Simulation summary

crystal; symmetry; case; method; nearest-neighbour Na–Te distance, charge state 0 [Å]; Δr(Na) from the lattice site, q = 0 [Å]
cubic ordered Mg₀.₇₅Cd₀.₂₅Te; P4̄3m, cubic; substitutional Na impurity at the Cd site, ordered alloy; r2SCAN+rVV10; 2.92; 0.03